Computed values

Compound  System  Theory  Remark  Result
M-phase (P21/c) ZrO2 (-101) film with 8 layers of metal ions and vacuum on both sides  adsorbate density 3 HF/35 Å² on each face  r²SCAN+rVV10  not checked against measurements; sensitive to the arrangement of H  absolute difference in E_vac between the top and bottom surfaces 0.00 eV; shift in bulk-based ionization potential from the bare-slab value (averaged over both surfaces) 1.30 eV
gas-phase reaction HfCp2Cl2 + SiF(OH)(OSiH3)2 → Hf(OSiF(OSiH3)2)CpCl2 + CpH  second reactant: a molecular model of a silanol beside a fluoride; surface modeled: silica  ωB97X-D3(BJ)  -  internuclear separation of the reacting Hf–C bond in the first reactant 2.48 Å; BO_Mayer(Hf–C) of the reacting bond in reactant 1 1.80; Hirshfeld stockholder charge of the first reactant's hafnium atom 0.51 e; length of the reacting H–O bond in the second reactant 0.96 Å; second-reactant Mayer bond order for the H–O bond that undergoes reaction 0.93
hydroxylated monoclinic HfO2(-111), with 2.3 terminal OH and 2.3 bridging OH per nm²  O atom (bonded to O and 2 Hf of the surface) of adsorbed atomic O, coverage 0.76 per nm²  r²SCAN ΔSCF on r²SCAN+rVV10 geometries  its lab check passed, but had no case like this  O 1s initial-state shift vs. the substrate line 1.95 eV
h-boron nitride  H_i–H_i center, at the measured lattice, charge 0, nearly C2h symmetry, local vibrational mode: the only one, mainly a stretch of H-H  r2SCAN meta-GGA  -  fraction of the mode's kinetic energy on one of the two H atoms of the defect 0.50; modal KE fraction on the other defect H 0.50; vibration angle from the c-axis for the other defect H atom 88 °